Q: What does PET-OMAD-S (machine-learned potential) give for Zr4Si3Ge (P2/m, No. 10)?
A: The E_f is -0.65 eV atom⁻¹.